First-principles data

At the PET-OMat-S (machine-learned potential) level, FeNiO3 in #148 ((10-10) biaxial strain, ε_∥ = +2%, ε_⊥ = 0) shows an energy relative to the unstrained cell of 8.504 meV/atom and a mean in-plane stress, positive in tension of 6.341 GPa.

According to rigid-ion Morse (force field), ZrTi3O8 in #21 (+2.4% (100) biaxial strain) has an energy relative to the unstrained cell of 11.66 meV/atom and a mean in-plane stress, positive in tension of 6.266 GPa.

At the PBE+D3(BJ) level, a two-dimensional crystal of GeSSe (biaxial strain ε_∥ = +2%) shows an energy relative to the unstrained cell of 9.135 meV/atom and a mean in-plane stress, positive in tension of 1.953 N/m.

At the Tersoff (force field) level, GeSi3 in #12 ([100] axis strained uniaxially by -0.75%) shows an energy relative to the unstrained cell of 0.576 meV/atom and a uniaxial stress, positive in tension of -1.204 GPa.

At the PET-OMat-S (machine-learned potential) level, TaNbCo4 in P-6m2 (+1% biaxial strain in the (0001) plane) shows an energy relative to the unstrained cell of 3.201 meV/atom and a mean in-plane stress, positive in tension of 3.947 GPa.

According to r²SCAN+rVV10, HfPtS2Se2 in #10 (+3.38% [001]/[010] shear strain) has an energy relative to the unstrained cell of 2.919 meV/atom and a shear stress of 1.245 GPa.

According to SevenNet-0 (machine-learned potential), HfZrTi4N6 in C2/m (+0.8% uniaxial strain along [001]) has an energy relative to the unstrained cell of 0.495 meV/atom and a uniaxial stress, positive in tension of 1.892 GPa.

At the PET-OMat-S (machine-learned potential) level, AlBiFe2O6 in #146 ([0001] axis strained uniaxially by +1.5%) shows an energy relative to the unstrained cell of 1.325 meV/atom and a uniaxial stress, positive in tension of 2.451 GPa.

According to AIREBO (force field), a two-dimensional crystal of C (ε_yy = +1%, other strain components zero, y in-plane and ⊥ shortest lattice vector) has an energy relative to the unstrained cell of 2.578 meV/atom and a uniaxial stress, positive in tension of 3.281 N/m.

At the MACE-MPA-0 (machine-learned potential) level, Cd2InGa3O8 in #166 (+2.4% (0001) biaxial strain) shows an energy relative to the unstrained cell of 10.68 meV/atom and a mean in-plane stress, positive in tension of 5.558 GPa.

According to PBE+D3, AlBNP in P-6m2 (+2% biaxial strain in the (0001) plane) has an energy relative to the unstrained cell of 19.93 meV/atom and a mean in-plane stress, positive in tension of 10.32 GPa.

At the MACE-MPA-0 (machine-learned potential) level, Ga5AlN6 in #156 ([11-20] axis strained uniaxially by -0.5%) shows an energy relative to the unstrained cell of 0.244 meV/atom and a uniaxial stress, positive in tension of -1.357 GPa.

According to SevenNet-0 (machine-learned potential), TiTaCo6 in P4/mmm (+3% uniaxial strain along [100], other dimensions held) has an energy relative to the unstrained cell of 7.381 meV/atom and a uniaxial stress, positive in tension of 6.396 GPa.

According to PET-MAD-S 1.6 (machine-learned potential), TaWRu3Co3 in #99 (-0.75% (001) biaxial strain) has an energy relative to the unstrained cell of 1.797 meV/atom and a mean in-plane stress, positive in tension of -3.001 GPa.

At the DFT (PBE) level, Sn2GeTe3 in #164 (+2.4% strain along the [1-100] axis, no transverse cell relaxation) shows an energy relative to the unstrained cell of 4.116 meV/atom and a uniaxial stress, positive in tension of 1.859 GPa.

According to PET-OMAD-S+D3(BJ) (machine-learned potential), Ca3PCl3 perovskite (+3.6% [110]/[001] shear strain) has an energy relative to the unstrained cell of 2.179 meV/atom and a shear stress of 0.791 GPa.

According to PET-OMAD-S+D3(BJ) (machine-learned potential), YSc3InN5 in #8 (-1% (010) biaxial strain) has an energy relative to the unstrained cell of 3.141 meV/atom and a mean in-plane stress, positive in tension of -4.286 GPa.

At the r2SCAN meta-GGA level, TaNbMo2Co8 in #156 ([1-100] axis strained uniaxially by +2%) (remark: doubtful) shows an energy relative to the unstrained cell of 3.281 meV/atom and a uniaxial stress, positive in tension of 4.021 GPa.

At the PET-OMAD-S (machine-learned potential) level, Au4In7Sb in Amm2 (-1.5% uniaxial strain along [010]) shows an energy relative to the unstrained cell of 0.600 meV/atom and a uniaxial stress, positive in tension of -0.543 GPa.

According to PET-OMat-S (machine-learned potential), a two-dimensional crystal of NbWTe4 (uniaxial ΔL/L_0 = +0.75% along the in-plane direction orthogonal to a shortest lattice vector) has an energy relative to the unstrained cell of 0.339 meV/atom and a uniaxial stress, positive in tension of 0.386 N/m.

At the DFT (PBEsol) level, Bi2TaNbO8 in #6 ([100] axis strained uniaxially by +3%) shows an energy relative to the unstrained cell of 1.613 meV/atom and a uniaxial stress, positive in tension of 1.501 GPa.

According to DFT (PBE), Zn2HfSnO6 in #146 (+2% (0001) biaxial strain) has an energy relative to the unstrained cell of 9.371 meV/atom and a mean in-plane stress, positive in tension of 6.278 GPa.

At the Stillinger-Weber (force field) level, a two-dimensional crystal of WSSe (+4% uniaxial strain along the shortest lattice vector, other dimensions fixed) shows an energy relative to the unstrained cell of 17.77 meV/atom and a uniaxial stress, positive in tension of 4.626 N/m.

According to DFT (PBEsol), PbSrTi2O6 in #225 ([001] axis strained uniaxially by -1%) has an energy relative to the unstrained cell of 1.130 meV/atom and a uniaxial stress, positive in tension of -2.861 GPa.